Relaxed structures from a DFT study of Sb on Si's site next to Se on Si's site in Si (Fd-3m)

They can include metastable forms and reference structures, such as a clean host or a free molecule. Learned potentials proposed many of the starting structures, and made any amorphous part.

A periodic cell (SbSeSi254, charge +2, net moment 1 μB), relaxed in HSE06:
256
Lattice="-10.8781 10.8781 10.8781 10.8781 -10.8781 10.8781 10.8781 10.8781 -10.8781" pbc="T T T"
Si 10.877 10.876 -10.873
Si 9.517 9.517 -9.516
Si 10.88 8.161 -8.16
Si 8.159 10.876 -8.157
Si 9.525 6.806 -6.797
Si 6.802 9.519 -6.795
Si 6.8 14.951 -6.802
Si 5.44 5.449 -5.434
Si 8.163 8.16 -5.435
Si 13.595 8.155 -5.448
Si 10.877 10.877 -5.443
Si 8.159 13.595 -5.439
Si 9.523 4.083 -4.076
Si 6.803 6.805 -4.075
Si 12.241 6.797 -4.086
Si 4.08 9.52 -4.079
Si 9.523 9.523 -4.076
Si 6.791 12.24 -4.086
Si 4.087 4.123 -4.036
Si 13.59 5.408 -2.751
Si 5.44 2.725 -2.71
Si 8.159 5.439 -2.719
Si 2.716 5.466 -2.693
Si 10.881 8.149 -2.718
Si 5.438 8.161 -2.718
Si 2.722 10.88 -2.721
Si 8.145 10.877 -2.73
Si 5.438 13.601 -2.725
Si 2.721 16.306 -2.706
Si 4.083 1.364 -1.351
Si 9.525 1.361 -1.352
Si 20.396 1.355 -1.355
Si 1.365 4.08 -1.355
Si 6.803 4.083 -1.354
Si 12.241 4.073 -1.361
Si 17.689 4.06 -1.372
Si 14.998 6.737 -1.421
Si 9.516 6.802 -1.357
Si 1.365 9.519 -1.361
Si 6.794 9.522 -1.361
Si 4.078 12.241 -1.363
Si 9.494 12.248 -1.382
Si 1.358 14.95 -1.352
Si 6.792 14.962 -1.364
Si 4.076 17.676 -1.355
Si 1.356 20.392 -1.352
Si 4.082 6.814 -1.344
Si 13.56 8.034 -0.125
Si 5.441 0.002 0.004
Si 10.88 -0.002 0.002
Si 16.308 -0.001 0.009
Si 2.721 2.72 0.005
Si 8.163 2.723 0.001
Si 13.595 2.71 -0.003
Si 19.04 2.711 0.004
Si 0.008 5.435 0.004
Si 5.438 5.44 0.002
Si 10.881 5.44 -0.009
Si 16.326 5.405 -0.009
Si 2.72 8.167 0.009
Si 8.15 8.156 -0.002
Si 0.009 10.881 -0.003
Si 5.435 10.88 -0.002
Si 10.834 10.869 -0.026
Si 2.721 13.595 0.002
Si 8.148 13.603 -0.001
Si 2.717 19.034 0.004
Si 4.075 -1.356 1.359
Si 9.517 -1.358 1.359
Si 14.953 -1.361 1.364
Si 1.363 1.356 1.36
Si 6.802 1.363 1.361
Si 12.238 1.356 1.362
Si 17.678 1.354 1.361
Si -1.341 4.061 1.355
Si 4.08 4.08 1.362
Si 9.523 4.082 1.364
Si 14.962 4.059 1.355
Si 1.365 6.798 1.361
Si 6.794 6.798 1.363
Si 12.242 6.787 1.384
Si -1.34 9.514 1.355
Si 4.08 9.522 1.364
Si 9.495 9.522 1.364
Si 1.363 12.238 1.362
Si 6.79 12.242 1.356
Si -1.363 14.953 1.364
Si 4.077 14.958 1.359
Si 1.356 17.674 1.361
Si 5.43 -2.711 2.719
Si 10.877 -2.715 2.718
Si 16.319 -2.716 2.722
Si 2.719 0 2.719
Si 8.159 0.001 2.717
Si 13.597 -0.001 2.72
Si 0.009 2.71 2.723
Si 5.437 2.717 2.718
Si 10.877 2.716 2.718
Si 16.32 2.71 2.722
Si -2.688 5.407 2.727
Si 2.722 5.438 2.721
Si 8.145 5.428 2.718
Si 13.6 5.411 2.717
Si 10.834 8.133 2.711
Si 0.009 8.155 2.722
Si 5.435 8.156 2.721
Si -2.692 10.875 2.717
Si 2.72 10.878 2.72
Si 8.14 10.882 2.723
Si 0.003 13.598 2.718
Si 5.434 13.598 2.718
Si -2.709 16.33 2.718
Si 2.718 16.316 2.717
Si 9.518 -4.074 4.074
Si 14.961 -4.071 4.083
Si 1.36 -1.358 4.076
Si 6.8 -1.359 4.073
Si 12.241 -1.36 4.075
Si -1.361 1.359 4.078
Si 4.077 1.36 4.075
Si 9.517 1.358 4.079
Si 14.955 1.356 4.079
Si 1.36 4.08 4.078
Si 6.791 4.072 4.081
Si 12.231 4.069 4.086
Si -1.354 6.797 4.076
Si 4.078 6.795 4.083
Si 9.494 6.776 4.089
Si 14.933 6.787 4.075
Si -4.068 9.542 4.075
Si 1.363 9.52 4.079
Si 6.79 9.514 4.083
Si -1.35 12.244 4.086
Si 4.079 12.234 4.076
Si 9.497 12.239 4.081
Si -4.057 14.981 4.089
Si 1.361 14.958 4.079
Si 6.794 14.958 4.074
Si 4.078 17.676 4.073
Si 12.075 9.395 4.242
Si 10.873 -5.428 5.444
Si 8.162 -2.716 5.431
Si 13.599 -2.715 5.44
Si 5.442 0.003 5.43
Si 10.888 0.003 5.429
Si 16.315 -0.002 5.437
Si 2.721 2.72 5.435
Si 8.159 2.72 5.436
Si 13.599 2.716 5.44
Si -5.43 5.44 5.436
Si 0.002 5.439 5.44
Si 5.438 5.434 5.442
Si 10.875 5.432 5.442
Si -2.721 8.149 5.437
Si 2.721 8.161 5.437
Si 8.148 8.157 5.445
Si 0.003 10.877 5.44
Si 5.434 10.876 5.44
Si -2.713 13.6 5.442
Si 2.716 13.588 5.43
Si 8.147 13.603 5.444
Si -0.001 16.317 5.436
Si 5.435 16.314 5.431
Si 13.606 8.133 5.483
Si -5.414 10.869 5.483
Si 10.811 10.9 5.506
Si 6.811 -4.092 6.78
Si 12.243 -4.074 6.799
Si 4.084 -1.365 6.779
Si 9.537 -1.364 6.78
Si 1.353 1.366 6.789
Si 6.8 1.357 6.792
Si 12.238 1.358 6.8
Si -1.364 4.083 6.794
Si 4.075 4.075 6.802
Si 9.514 4.074 6.802
Si 14.953 4.082 6.795
Si -4.082 6.802 6.801
Si 1.358 6.806 6.792
Si 6.792 6.794 6.803
Si 12.228 6.776 6.823
Si -6.803 9.522 6.822
Si -1.363 9.523 6.794
Si 4.077 9.517 6.8
Si 9.475 9.511 6.842
Si -4.057 12.248 6.823
Si 1.361 12.237 6.8
Si 6.794 12.233 6.799
Si 4.084 14.939 6.78
Si 5.448 -2.728 8.124
Si 2.722 -0.003 8.13
Si 8.19 0.008 8.127
Si 2.721 5.452 8.148
Si 10.873 -8.154 8.17
Si 8.162 -5.443 8.155
Si 10.886 -2.716 8.155
Si -0.003 2.722 8.152
Si 5.448 2.717 8.16
Si 10.881 2.72 8.158
Si -2.72 5.439 8.158
Si 8.158 5.439 8.159
Si -5.437 8.156 8.168
Si -0.004 8.159 8.154
Si 5.436 8.16 8.16
Si 10.872 8.157 8.169
Si -8.162 10.882 8.177
Si -2.709 10.877 8.172
Si 2.718 10.876 8.158
Si 8.131 10.882 8.186
Si -0.001 13.595 8.158
Si 5.435 13.589 8.155
Si 9.537 -4.092 9.506
Si 6.861 -1.401 9.456
Si 1.364 -1.336 9.507
Si 4.055 1.356 9.506
Si 9.525 1.357 9.517
Si 1.35 4.103 9.496
Si 6.796 4.081 9.521
Si -1.364 6.805 9.514
Si 4.076 6.803 9.518
Si 9.514 6.794 9.525
Si -4.079 9.522 9.522
Si 1.356 9.519 9.515
Si 6.783 9.515 9.534
Si 4.078 12.232 9.517
Si 5.565 0.039 10.752
Si 8.193 -2.728 10.87
Si 8.157 2.717 10.869
Si 2.728 2.763 10.852
Si -5.442 5.44 10.879
Si -0.006 5.449 10.877
Si 5.441 5.448 10.876
Si 10.875 5.434 10.879
Si -2.721 8.161 10.879
Si 2.717 8.162 10.876
Si 8.157 8.16 10.881
Se 4.251 -1.531 12.066
Si 1.197 1.522 12.115
Si 6.861 -4.141 12.197
Si -1.404 4.123 12.23
Si 4.075 4.102 12.242
Si -4.095 6.815 12.235
Si 1.356 6.807 12.234
Si 6.799 6.803 12.241
Si 6.811 1.355 12.262
Si 5.564 -2.846 13.636
Si -0.067 2.786 13.62
Si 5.464 2.763 13.588
Si -2.747 5.466 13.601
Si 2.716 5.458 13.601
Sb 2.537 0.181 13.779
Si 1.358 4.1 14.959
Si 4.202 1.522 15.12
Si 2.697 2.786 16.384
Si 1.358 1.361 17.698
Si -1.357 4.077 17.674

A periodic cell (SbSeSi254, charge +1), relaxed in HSE06:
256
Lattice="-10.8781 10.8781 10.8781 10.8781 -10.8781 10.8781 10.8781 10.8781 -10.8781" pbc="T T T"
Si 10.878 10.875 -10.875
Si 9.518 9.516 -9.517
Si 10.879 8.159 -8.16
Si 8.16 10.875 -8.157
Si 9.52 6.802 -6.801
Si 6.802 9.518 -6.795
Si 6.803 14.951 -6.801
Si 5.44 5.446 -5.433
Si 8.164 8.158 -5.435
Si 13.595 8.155 -5.446
Si 5.439 10.877 -5.44
Si 8.158 13.594 -5.435
Si 4.082 4.107 -4.051
Si 9.521 4.081 -4.077
Si 6.802 6.804 -4.074
Si 12.239 6.794 -4.086
Si 4.081 9.519 -4.079
Si 9.525 9.519 -4.074
Si 6.796 12.236 -4.081
Si 13.59 5.379 -2.779
Si 5.44 2.726 -2.712
Si 8.161 5.441 -2.718
Si 2.721 5.457 -2.702
Si 5.439 8.161 -2.717
Si 10.887 8.153 -2.71
Si 2.722 10.88 -2.721
Si 8.153 10.876 -2.724
Si 5.44 13.602 -2.725
Si 2.721 16.313 -2.714
Si 4.082 1.362 -1.356
Si 9.52 1.357 -1.357
Si 1.366 4.08 -1.356
Si 6.802 4.084 -1.355
Si 12.239 4.073 -1.364
Si 17.684 4.063 -1.367
Si 14.967 6.714 -1.444
Si 9.518 6.804 -1.355
Si 1.365 9.52 -1.361
Si 6.798 9.52 -1.359
Si 4.079 12.242 -1.363
Si 9.502 12.246 -1.371
Si 1.362 14.955 -1.357
Si 1.357 20.393 -1.356
Si 4.082 6.809 -1.349
Si 13.529 8.024 -0.134
Si 5.441 0.002 0.001
Si 10.879 -0.001 0
Si 16.312 -0.001 0.005
Si 2.722 2.719 0.003
Si 8.164 2.724 -0.001
Si 13.595 2.713 -0.003
Si 19.041 2.709 0.002
Si 0.01 5.435 0.002
Si 5.439 5.442 0.003
Si 10.887 5.448 -0.005
Si 16.324 5.417 -0.007
Si 2.72 8.163 0.005
Si 8.156 8.161 0.003
Si 0.006 10.88 -0.004
Si 5.438 10.88 -0.002
Si 10.851 10.9 0.006
Si 2.721 13.596 0
Si 2.717 19.035 0.001
Si 9.518 -1.359 1.358
Si 1.372 1.347 1.359
Si 6.802 1.363 1.359
Si 12.238 1.357 1.36
Si 17.678 1.354 1.362
Si -1.323 4.042 1.352
Si 4.081 4.08 1.361
Si 9.525 4.085 1.36
Si 14.964 4.064 1.353
Si 1.365 6.797 1.362
Si 6.798 6.8 1.362
Si 12.232 6.802 1.402
Si -1.345 9.511 1.353
Si 4.081 9.518 1.359
Si 9.508 9.524 1.366
Si 1.362 12.238 1.36
Si 6.795 12.24 1.357
Si 4.078 14.958 1.358
Si 1.356 17.673 1.359
Si 5.434 -2.715 2.719
Si 10.878 -2.717 2.717
Si 16.319 -2.719 2.722
Si 2.726 -0.006 2.719
Si 8.16 0.002 2.716
Si 13.604 0 2.713
Si 0.022 2.697 2.724
Si 5.439 2.718 2.718
Si 10.878 2.719 2.717
Si 16.321 2.713 2.722
Si -2.66 5.379 2.727
Si 2.722 5.437 2.721
Si 8.153 5.435 2.718
Si 13.601 5.416 2.716
Si 0.006 8.155 2.722
Si 5.438 8.156 2.722
Si 10.851 8.164 2.741
Si -2.697 10.874 2.716
Si 2.72 10.872 2.713
Si 8.148 10.883 2.724
Si 0.001 13.597 2.717
Si 5.436 13.597 2.717
Si -2.716 16.322 2.718
Si 2.718 16.315 2.716
Si 14.96 -4.075 4.082
Si 1.36 -1.36 4.077
Si 6.8 -1.358 4.074
Si 12.25 -1.361 4.067
Si -1.36 1.358 4.08
Si 4.079 1.359 4.077
Si 9.518 1.36 4.077
Si 14.957 1.357 4.079
Si 1.362 4.079 4.08
Si 6.796 4.077 4.077
Si 12.232 4.074 4.085
Si -1.353 6.794 4.078
Si 4.079 6.795 4.083
Si 9.502 6.788 4.087
Si 14.915 6.802 4.085
Si 1.362 9.518 4.079
Si 6.795 9.515 4.082
Si -4.083 9.56 4.085
Si -1.355 12.243 4.085
Si 4.08 12.225 4.067
Si 9.498 12.246 4.088
Si -4.069 14.974 4.087
Si 1.359 14.957 4.077
Si 6.795 14.959 4.073
Si 4.077 17.676 4.074
Si 12.138 9.496 4.179
Si 10.871 -5.427 5.446
Si 8.163 -2.718 5.429
Si 13.6 -2.717 5.439
Si 0 -0.002 5.438
Si 5.442 0.002 5.432
Si 10.9 0.004 5.417
Si 2.722 2.719 5.438
Si 8.158 2.723 5.435
Si 13.6 2.719 5.439
Si 0.004 5.439 5.443
Si 5.44 5.433 5.443
Si 10.875 5.438 5.442
Si -2.729 8.153 5.43
Si 2.721 8.159 5.438
Si 8.151 8.158 5.446
Si 0.001 10.876 5.439
Si 5.436 10.875 5.439
Si -2.719 13.6 5.442
Si 2.715 13.576 5.417
Si 8.146 13.605 5.446
Si -0.004 16.318 5.435
Si 5.437 16.313 5.429
Si 13.576 8.164 5.466
Si -5.445 10.9 5.466
Si 10.827 10.902 5.49
Si 9.517 -6.797 6.8
Si 6.805 -4.086 6.783
Si 12.244 -4.076 6.8
Si 4.086 -1.367 6.784
Si 9.555 -1.367 6.762
Si 1.354 1.365 6.794
Si 6.803 1.358 6.792
Si 12.24 1.36 6.799
Si -1.362 4.081 6.796
Si 4.079 4.072 6.804
Si 9.516 4.077 6.801
Si 14.957 4.085 6.792
Si -4.084 6.804 6.799
Si 1.362 6.802 6.797
Si 6.794 6.795 6.804
Si 12.23 6.788 6.815
Si -6.805 9.524 6.809
Si -1.365 9.519 6.792
Si 4.078 9.516 6.799
Si 9.49 9.515 6.827
Si -4.069 12.246 6.815
Si 1.359 12.236 6.799
Si 6.795 12.231 6.8
Si 4.087 14.92 6.762
Si 5.446 -2.727 8.136
Si 2.723 -0.004 8.136
Si 8.218 0.008 8.099
Si 10.871 -8.152 8.171
Si 8.158 -5.439 8.159
Si 10.888 -2.717 8.155
Si -0.003 2.722 8.158
Si 5.444 2.71 8.168
Si 10.882 2.723 8.159
Si -2.721 5.441 8.156
Si 2.721 5.444 8.155
Si 8.157 5.437 8.16
Si -5.442 8.161 8.161
Si -0.004 8.158 8.153
Si 5.436 8.158 8.161
Si 10.871 8.158 8.166
Si -8.163 10.883 8.169
Si -2.716 10.876 8.164
Si 2.718 10.875 8.157
Si 8.141 10.876 8.176
Si -0.004 13.594 8.159
Si 5.437 13.587 8.154
Si 6.883 -1.37 9.434
Si 9.534 -4.086 9.512
Si 1.354 -1.318 9.522
Si 4.037 1.365 9.522
Si 9.525 1.358 9.514
Si -4.084 4.084 9.515
Si 1.352 4.095 9.508
Si 6.794 4.079 9.523
Si -6.801 6.8 9.519
Si -1.365 6.804 9.515
Si 4.077 6.799 9.519
Si 9.513 6.795 9.523
Si -4.08 9.52 9.519
Si 1.356 9.518 9.515
Si 6.788 9.516 9.529
Si 4.077 12.233 9.517
Si 9.517 12.231 9.522
Si 5.573 0.068 10.744
Si 8.181 -2.727 10.871
Si -2.727 2.726 10.877
Si 2.698 2.746 10.884
Si 8.149 2.71 10.873
Si -5.442 5.442 10.878
Si -0.007 5.446 10.877
Si 5.436 5.442 10.881
Si 10.874 5.433 10.877
Si -2.722 8.161 10.878
Si 2.717 8.16 10.876
Si 8.156 8.158 10.881
Se 4.718 -1.999 11.599
Si 6.883 -4.164 12.228
Si 1.26 1.46 12.216
Si -1.388 4.107 12.235
Si 4.073 4.089 12.244
Si 9.513 4.072 12.238
Si -4.09 6.809 12.235
Si 1.357 6.803 12.235
Si 6.798 6.799 12.24
Si -6.798 9.518 12.236
Si 4.08 9.516 12.237
Si 6.795 1.365 12.28
Sb 2.811 -0.092 13.506
Si 5.433 2.746 13.619
Si -0.051 2.77 13.621
Si 2.715 5.449 13.602
Si -2.737 5.457 13.596
Si 5.573 -2.854 13.666
Si 1.351 4.099 14.966
Si -1.361 6.802 14.951
Si 4.101 1.459 15.057
Si 5.444 -5.43 16.308
Si 2.696 2.77 16.368
Si 1.351 1.368 17.697

A periodic cell (SbSeSi254, charge +2, net moment 1 μB), relaxed in DD-r2SCAN (8.5% exact exchange):
256
Lattice="-10.8755 10.8755 10.8755 10.8755 -10.8755 10.8755 10.8755 10.8755 -10.8755" pbc="T T T"
Si 10.874 10.874 -10.871
Si 9.515 9.515 -9.514
Si 10.878 8.159 -8.158
Si 8.157 10.873 -8.155
Si 9.523 6.804 -6.796
Si 6.8 9.517 -6.794
Si 6.798 14.947 -6.8
Si 5.439 5.448 -5.432
Si 8.161 8.157 -5.435
Si 13.591 8.153 -5.447
Si 10.875 10.874 -5.441
Si 8.157 13.591 -5.437
Si 9.521 4.082 -4.075
Si 6.801 6.804 -4.074
Si 12.238 6.795 -4.085
Si 4.079 9.518 -4.078
Si 9.52 9.521 -4.076
Si 6.79 12.236 -4.085
Si 4.086 4.121 -4.035
Si 13.587 5.405 -2.752
Si 5.439 2.724 -2.709
Si 8.157 5.438 -2.719
Si 2.715 5.464 -2.692
Si 10.877 8.147 -2.718
Si 5.436 8.159 -2.717
Si 2.721 10.877 -2.72
Si 8.143 10.874 -2.729
Si 5.436 13.598 -2.724
Si 2.72 16.303 -2.706
Si 4.082 1.363 -1.351
Si 9.523 1.361 -1.352
Si 20.391 1.354 -1.354
Si 1.364 4.079 -1.354
Si 6.801 4.083 -1.353
Si 12.238 4.072 -1.361
Si 17.684 4.059 -1.371
Si 14.993 6.734 -1.422
Si 9.514 6.8 -1.357
Si 1.365 9.517 -1.36
Si 6.793 9.519 -1.36
Si 4.077 12.238 -1.363
Si 9.492 12.245 -1.382
Si 1.357 14.947 -1.352
Si 6.79 14.958 -1.364
Si 4.075 17.672 -1.355
Si 1.355 20.387 -1.351
Si 4.081 6.812 -1.344
Si 13.553 8.029 -0.128
Si 5.44 0.002 0.004
Si 10.878 -0.002 0.002
Si 16.304 -0.001 0.008
Si 2.72 2.719 0.005
Si 8.161 2.722 0.001
Si 13.591 2.709 -0.003
Si 19.035 2.71 0.004
Si 0.008 5.434 0.004
Si 5.436 5.439 0.002
Si 10.877 5.438 -0.009
Si 16.321 5.404 -0.008
Si 2.719 8.165 0.009
Si 8.148 8.155 -0.002
Si 0.009 10.878 -0.003
Si 5.434 10.877 -0.002
Si 10.832 10.867 -0.025
Si 2.72 13.592 0.002
Si 8.146 13.6 -0.001
Si 2.717 19.03 0.004
Si 4.074 -1.356 1.359
Si 9.515 -1.358 1.358
Si 14.95 -1.36 1.363
Si 1.363 1.355 1.359
Si 6.8 1.363 1.361
Si 12.235 1.355 1.361
Si 17.673 1.353 1.361
Si -1.341 4.059 1.355
Si 4.079 4.079 1.361
Si 9.52 4.081 1.364
Si 14.958 4.059 1.355
Si 1.365 6.796 1.361
Si 6.793 6.796 1.363
Si 12.239 6.785 1.383
Si -1.34 9.511 1.355
Si 4.079 9.52 1.363
Si 9.493 9.52 1.364
Si 1.363 12.235 1.361
Si 6.789 12.239 1.355
Si -1.363 14.95 1.364
Si 4.076 14.954 1.358
Si 1.356 17.669 1.36
Si 5.429 -2.711 2.718
Si 10.874 -2.714 2.717
Si 16.315 -2.715 2.721
Si 2.719 0 2.718
Si 8.157 0.001 2.717
Si 13.594 -0.001 2.719
Si 0.01 2.709 2.722
Si 5.435 2.716 2.717
Si 10.875 2.715 2.717
Si 16.316 2.709 2.721
Si -2.687 5.405 2.726
Si 2.721 5.436 2.72
Si 8.143 5.427 2.718
Si 13.597 5.41 2.716
Si 10.832 8.131 2.711
Si 0.009 8.153 2.721
Si 5.434 8.154 2.721
Si -2.692 10.873 2.716
Si 2.719 10.875 2.719
Si 8.138 10.879 2.722
Si 0.003 13.595 2.717
Si 5.433 13.595 2.717
Si -2.709 16.326 2.718
Si 2.717 16.312 2.717
Si 9.515 -4.073 4.073
Si 14.957 -4.07 4.082
Si 1.359 -1.358 4.075
Si 6.798 -1.358 4.072
Si 12.239 -1.36 4.074
Si -1.36 1.358 4.077
Si 4.076 1.359 4.075
Si 9.515 1.358 4.078
Si 14.952 1.355 4.078
Si 1.36 4.079 4.077
Si 6.79 4.071 4.08
Si 12.229 4.068 4.084
Si -1.353 6.795 4.075
Si 4.077 6.794 4.082
Si 9.492 6.775 4.088
Si 14.93 6.785 4.074
Si -4.067 9.539 4.074
Si 1.363 9.518 4.078
Si 6.789 9.512 4.082
Si -1.35 12.241 4.084
Si 4.078 12.231 4.074
Si 9.494 12.237 4.08
Si -4.056 14.977 4.088
Si 1.36 14.954 4.078
Si 6.792 14.954 4.073
Si 4.077 17.672 4.072
Si 12.074 9.395 4.239
Si 10.87 -5.427 5.443
Si 8.16 -2.715 5.43
Si 13.596 -2.714 5.439
Si 5.44 0.002 5.428
Si 10.885 0.003 5.428
Si 16.311 -0.002 5.435
Si 2.72 2.719 5.434
Si 8.157 2.719 5.435
Si 13.596 2.715 5.438
Si -5.429 5.438 5.435
Si 0.003 5.437 5.438
Si 5.436 5.433 5.441
Si 10.872 5.431 5.441
Si -2.72 8.147 5.435
Si 2.72 8.159 5.435
Si 8.146 8.155 5.443
Si 0.003 10.874 5.438
Si 5.433 10.874 5.438
Si -2.713 13.597 5.441
Si 2.715 13.584 5.428
Si 8.145 13.6 5.443
Si -0.001 16.313 5.435
Si 5.433 16.31 5.43
Si 13.602 8.131 5.481
Si -5.413 10.867 5.481
Si 10.809 10.897 5.504
Si 6.809 -4.09 6.778
Si 12.24 -4.073 6.798
Si 4.083 -1.364 6.778
Si 9.535 -1.364 6.778
Si 1.353 1.365 6.787
Si 6.798 1.356 6.791
Si 12.235 1.358 6.798
Si -1.363 4.082 6.792
Si 4.073 4.074 6.8
Si 9.512 4.073 6.801
Si 14.949 4.081 6.793
Si -4.082 6.8 6.799
Si 1.357 6.804 6.79
Si 6.79 6.793 6.802
Si 12.225 6.775 6.821
Si -6.802 9.52 6.819
Si -1.363 9.521 6.793
Si 4.076 9.515 6.798
Si 9.473 9.508 6.84
Si -4.056 12.245 6.821
Si 1.36 12.234 6.798
Si 6.792 12.23 6.798
Si 4.083 14.934 6.778
Si 5.446 -2.728 8.123
Si 2.721 -0.003 8.129
Si 8.189 0.007 8.124
Si 2.72 5.451 8.146
Si 10.87 -8.151 8.168
Si 8.16 -5.441 8.153
Si 10.883 -2.715 8.153
Si -0.003 2.722 8.15
Si 5.447 2.716 8.158
Si 10.878 2.719 8.156
Si -2.72 5.438 8.156
Si 8.156 5.437 8.157
Si -5.436 8.155 8.165
Si -0.004 8.157 8.152
Si 5.435 8.158 8.158
Si 10.87 8.155 8.167
Si -8.161 10.879 8.175
Si -2.709 10.874 8.17
Si 2.717 10.873 8.156
Si 8.13 10.879 8.183
Si -0.001 13.591 8.156
Si 5.433 13.586 8.153
Si 9.534 -4.09 9.504
Si 6.86 -1.399 9.453
Si 1.363 -1.336 9.504
Si 4.055 1.355 9.505
Si 9.522 1.356 9.515
Si 1.349 4.102 9.494
Si 6.794 4.08 9.519
Si -1.364 6.804 9.512
Si 4.075 6.801 9.515
Si 9.511 6.793 9.523
Si -4.078 9.519 9.52
Si 1.356 9.517 9.513
Si 6.781 9.513 9.531
Si 4.077 12.229 9.515
Si 5.565 0.041 10.748
Si 8.19 -2.728 10.867
Si 8.155 2.716 10.866
Si 2.727 2.762 10.85
Si -5.441 5.439 10.877
Si -0.006 5.448 10.874
Si 5.439 5.446 10.874
Si 10.872 5.433 10.876
Si -2.721 8.159 10.877
Si 2.717 8.16 10.873
Si 8.155 8.158 10.878
Se 4.257 -1.539 12.055
Si 1.198 1.52 12.114
Si 6.86 -4.141 12.196
Si -1.403 4.121 12.227
Si 4.074 4.1 12.239
Si -4.094 6.812 12.232
Si 1.355 6.805 12.231
Si 6.798 6.801 12.238
Si 6.808 1.355 12.258
Si 5.565 -2.847 13.635
Si -0.067 2.785 13.616
Si 5.463 2.762 13.586
Si -2.746 5.464 13.598
Si 2.715 5.456 13.598
Sb 2.542 0.176 13.771
Si 1.357 4.1 14.956
Si 4.199 1.52 15.115
Si 2.697 2.785 16.38
Si 1.357 1.361 17.694
Si -1.357 4.076 17.67
